First-principles data

Crystal  Symmetry  System  experiment  Method  Remark  Result
tetragonal NbIr₄Al₅ (110) surface  No. 123  slab thickness = 6.3 Å  -  PBEsol  -  calculated energy gap 0.00 eV
B-type Y₂O₃  -  Y-site Cd (CdY) (site 1 of 3), 1 of 18 replaced  undoped Y2O3 (cubic, Ia-3): band gap = 5.6 eV  DD-r²SCANH  -  calculated largest E_g near the Fermi energy 5.000 eV; calculated ε(lowest unoccupied) − ε(highest occupied) 1.149 eV; M_tot per cell 1 μB; maximum site-projected spin moment 0.391 μB
Zn2TiO4  P4322  S substituting for O (next to 1 Ti and 3 Zn), 1 in 16  -  HSE06  -  substitution energy E_sub 2.86 eV
YBiO3  R-3  -  -  MACE-MPA-0 (machine-learned potential)  -  volume per atom 16.1 Å^3/atom
rhombohedral KNa₂AsI₆  No. 146  As-site Ge (GeAs), 1 of 4 replaced  -  LC-ωPBE  -  calculated ε(lowest unoccupied) − ε(highest occupied) 4.940 eV; M_tot per cell 1 μB; maximum site-projected spin moment 0.171 μB
tetragonal BaCaTe₂  No. 123  -  -  HSE06  -  volume per atom 38.6 Å^3/atom
tetragonal Ti₂Pt₉Ge  No. 123  neutral vacant Ti site (VTi), periodic cell with 24 atoms  -  SCAN  -  DOS near E_F (about ±0.4 eV) 0.506 states/eV per atom
rhombohedral LaFeO3  R-3c  -  -  r2SCAN  -  calculated energy gap 0.00 eV
monoclinic TiTaO₄  No. 14  -  -  r2SCAN  -  net magnetization 0.17 μB per atom
orthorhombic NiAgIn₂ (010) surface  No. 44  slab thickness = 8.6 Å  -  HISS  -  calculated energy gap 0.00 eV
Zr3TaSi2  Fmm2  Nb substituting for Ta, 1 in 6  -  r2SCAN  -  unit cell dimension a 5.244 angstrom; lattice parameter b 9.058 angstrom; unit cell dimension c 9.287 angstrom; mean dopant–neighbour distance over the 15 closest atoms 3.157 angstrom; per-atom volume change ΔV/V_0 0.109 %
Mg2Si  P-62m  neutral Mg-on-Si antisite (site 1 of 2), 54-atom cell  -  PBEsol  -  DOS near E_F (about ±0.4 eV) 0.277 states/eV per atom
Cd3Hg2S2Te3  R3m  -  -  HISS  -  calculated smallest direct gap 0.279 eV
triclinic Ca₃LaPt₈  No. 1  neutral vacant Pt site (VPt) (site 4 of 4), periodic cell with 36 atoms  -  PBEsol  -  DOS near E_F (about ±0.4 eV) 0.592 states/eV per atom
Co2AlSi2  P-3m1  -  -  r²SCAN+rVV10  -  DOS near E_F (about ±0.4 eV) 0.322 states/eV per atom
tetragonal CoAlGe  No. 129  -  -  r2SCAN  -  volume per atom 14.1 Å^3/atom
Ti2SiF2  P-3m1  -  -  r²SCAN+D3(BJ)  -  calculated energy gap 0.00 eV
monoclinic SrCrF₅  No. 15  F-site O (OF) (site 3 of 3), 1 of 20 replaced  -  r²SCAN+rVV10  -  M_tot per cell 11 μB; maximum site-projected spin moment 2.514 μB
monoclinic Ni₁₇Si  No. 12  pair in the middle configuration  -  EV93  -  DOS near E_F (about ±0.4 eV) 1.460 states/eV per atom; spin polarization near E_F -62.61 %; M_tot per cell 17.29 μB; maximum site-projected spin moment 0.648 μB
orthorhombic Ta₃GaN  No. 63  -  -  HSE06  -  DOS near E_F (about ±0.4 eV) 0.326 states/eV per atom
alpha-PbO2  Pbcn  (010) surface, 14.8 Å film  -  HSE12s  -  valence band maximum below the vacuum level 8.70 eV
monoclinic Cd₂Sn₂P₃As  No. 5  -  -  r2SCAN  -  average distance between Sn and its 4 nearest neighbours 2.548 angstrom
monoclinic PtPd₃Ni₄  No. 12  Pd-site Au (AuPd) (next to 8 Ni and 4 Pd), 1 of 12 replaced  -  r2SCAN  doubtful: the cells may differ in a second way, such as a distortion that only some of them made, so their differences needn't come from the stated change  M_tot per cell 19.8 μB; maximum site-projected spin moment 0.998 μB
stannite Cu₂HgGeS₄  -  S-site Bi (BiS), 1 of 16 replaced  -  PBEsol  -  substitution energy E_sub 1.85 eV